Computed values

Crystal	Space group	Theory	Formation energy [eV per atom]
Li3SbSe4	I4/mmm, no. 139	r²SCAN	-0.77